DFT results

At the hybrid DFT (HSE06) level, a Rh atom occupying an In lattice site in cubic In2O3 (charge +2, spin 1, on the In site with 6 O at a mean 2.18 Å, about Ci symmetry, nucleus: In with 6 O at 2.12 to 2.28 Å, 3.35 Å from the atom with the most spin, mean of 2 alike) (remark: the isotropic part lacks core polarization) shows a principal ¹¹⁵In hyperfine value (smallest in size) of -4.04 MHz, a principal ¹¹⁵In hyperfine value (middle in size) of -5.07 MHz and a principal ¹¹⁵In hyperfine value (largest in size) of -5.09 MHz.